DFT results

LDA run on HfTiNb2N4 (Pmm2), neutral Ti vacancy, 32-atom cell, from the pure elements (remark: doubtful: it includes the strain energy of another functional's geometry) finished: formation energy = 4.50 eV
AM05 run on GeSi2C2Sn (P3m1), neutral Si-on-Sn antisite, 24-atom cell, from the pure elements (remark: doubtful: it includes the strain energy of another functional's geometry) finished: formation energy = -1.22 eV
MACE-MPA-0+D3(BJ) (machine-learned potential) run on Ba₂TiO₄ (I4/mmm), neutral O vacancy (next to 2 Ti), 35-atom cell, from the pure elements finished: formation energy = 5.33 eV
rev-vdW-DF2 run on ScGe₂SbTe₅ (P3m1), neutral Te vacancy (next to 3 Sb), 36-atom cell, from the pure elements (remark: doubtful) finished: formation energy = 1.70 eV